First-principles data

Re2GaC (P-6m2) by rev-vdW-DF2 -> calculated band gap 0.00 eV
strontium cobalt platinum silicide (Sr2CoPt3Si4) (P-4m2) by PBEsol -> average volume per atom 17.5 Å3/atom
Ga2AlN2P (Imm2) by r2SCAN -> isotropic shear modulus μ (Hill approximation) 85.87 GPa, Hill-averaged Young's modulus 215.2 GPa, Voigt-Reuss-Hill Poisson ratio ν_VRH 0.253, empirical Vickers hardness estimate 12.97 GPa, aggregate compressional wave velocity VP 7.565 km/s
cobalt palladium iridium germanide (CoPd2IrGe8) (C2) by AM05 (remark: doubtful: it includes the strain energy of another functional's geometry) -> enthalpy of formation -0.28 eV per atom
NbAl2 (P6422) by MACE-MPA-0 (machine-learned potential) -> enthalpy of formation -0.25 eV per atom
Sr-Mg-Ag-In compound SrMgAg2In2 (P-3m1) by PBEsol+D3(BJ) -> density of states within about 0.2 eV of the Fermi energy 0.428 states/eV per atom
BaGeBi2 (Cmcm) by HSE06 (remark: doubtful: it includes the strain energy of another functional's geometry) -> enthalpy of formation -0.36 eV per atom
ZrTeS2 (Pm), +3% equibiaxial strain in (001) by HSE12s -> calculated band gap 0.93 eV
BaSrNiSbO6 (F-43m), +2% equibiaxial strain in (001) by BLYP (remark: doubtful: the average over energy may be far from the value at the Fermi level itself, and can even change the other way) -> density of states within about 0.2 eV of the Fermi energy 0.232 states/eV per atom
Sr4NbSb3O14 (Cm), +2% equibiaxial strain in (001) by SevenNet-l3i5 (machine-learned potential) -> average volume per atom 15.0 Å3/atom
Zn6SnSSe6 (R3m) by r2SCAN -> average volume per atom 26.0 Å3/atom
In2BNP2 (Cm) by SevenNet-l3i5 (machine-learned potential) -> bulk modulus B 87 GPa
Rb2Al2BiAsH2 (Pm), uniaxial strain ∥ [010]: -2.4%, transverse dimensions constant by r2SCAN -> calculated smallest valence-to-conduction band gap at the same k-point 1.763 eV
CO2 (Pnma) by LDA (remark: doubtful: it includes the strain energy of another functional's geometry) -> enthalpy of formation -1.41 eV per atom
Fe-Ni compound Fe7Ni (Pmmm) by HSE06 -> total magnetic moment per atom 2.68 μ_B/atom
V-Mn-Ir-Rh compound VMnIrRh (Pmmm), +4.5% equibiaxial strain in (001) by r²SCAN+SOC (remark: doubtful) -> density of states within about 0.2 eV of the Fermi energy 0.958 states/eV per atom, largest local magnetic moment (spin contribution) 3.281 μB, largest single-atom μ_orb (magnitude) 0.030 μB
Cs2CdSbH (P21/m) by HSE12s -> lowest photon energy hν with α ≥ 10 μm⁻¹ 2.166 eV, reflectance (589 nm) 29.00 %, real part of the complex refractive index at 589 nm 3.308, extinction coefficient k at 589 nm 0.280, real part of the complex refractive index at 193 nm 1.425, extinction coefficient k at 193 nm 1.418
potassium iridium sulfide (KIrS2) (R-3m) by evGW@r²SCAN -> calculated band gap 2.33 eV
Sc4RuNi2Zn (R-3m) by HSE06 -> enthalpy of formation -0.55 eV per atom
Mg-Ti-Rh-Zn compound MgTiRh4Zn2 (P4/mmm), ordered P4/mmm structure with 67% unlike-atom pairs by PBEsol -> density of states within about 0.4 eV of the Fermi energy 0.421 states/eV per atom, configurational energy relative to the ordered P4/mmm structure containing 100% unlike pairs -0.251 meV per atom
BAl3P3As (P3m1) by HSE06 -> calculated smallest valence-to-conduction band gap at the same k-point 1.326 eV, isotropic shear modulus μ (Hill approximation) 53.33 GPa, Hill-averaged Young's modulus 134.6 GPa, elastic stiffness constant C11 160.9 GPa, elastic stiffness constant C12 56.10 GPa, elastic stiffness constant C13 47.24 GPa
In-Au-Sn compound In2Au2Sn3 (I4/mmm), uniaxial strain ∥ [010]: +1.5%, transverse dimensions constant by PBEsol -> mean nearest-neighbor separation 3.069 angstrom, minimum first-shell distance around In 2.962 angstrom, longest In–neighbour distance in the first coordination sphere 3.736 angstrom
MgCdZn2Te4 (I-4m2) by TPSS -> density of states within about 0.2 eV of the Fermi energy 0.446 states/eV per atom
SrTa2Sb2O11 (Cm) by SevenNet-0 (machine-learned potential) -> enthalpy of formation -2.20 eV per atom
W2ReS4Se2 (Cm) by vdW-DF2 -> average volume per atom 21.4 Å3/atom
VPt3Se4Te4 (P3m1), FM ordering by r²SCAN+D3(BJ) -> lattice constant a 3.831 angstrom, unit-cell parameter c 21.68 angstrom, crystallographic density Dx 8.811 g/cc, mean nearest-neighbor separation 2.608 angstrom
tantalum silver oxide (Ta2AgO6) (P-1) by PBEsol (remark: doubtful: a missing or small moment may come from starting with too little spin, or none) -> reflectance (589 nm) 17.48 %, real part of the complex refractive index at 589 nm 2.357, extinction coefficient k at 589 nm 0.395
cobalt zirconium nitride (CoZr4N5) (I4/m), antiferromagnetic order between adjacent (001) planes by PBEsol (remark: doubtful) -> E − E(FM start) 39.10 meV per Co atom
K2NaGeOF5 (I4mm) by GLLB-SC -> calculated smallest valence-to-conduction band gap at the same k-point 7.067 eV
Ta-Ru-Zn compound Ta8Ru3Zn (P4/mmm) by BEEF-vdW -> enthalpy of formation -0.18 eV per atom
Nb-W-Mo compound Nb3WMo4 (P4/mmm) by LDA -> average volume per atom 15.8 Å3/atom
PF3 (Ama2), -1.5% equibiaxial strain in (100) by r²SCAN+D3(BJ) -> average volume per atom 15.9 Å3/atom